Ba4PSe2Br in P2/m, no. 10
functional: r²SCAN+rVV10
electron band mass: 0.43 m_0

C2H3N3O4SZn in P-1, no. 2
functional: r²SCAN+rVV10
electron band mass: 16.00 m_0

KFePO4 in P21/c
functional: r²SCAN+U
electron band mass: 12.00 m_0

RbCuMnTe2 in I-4m2
functional: r²SCAN+rVV10
electron band mass: 1.10 m_0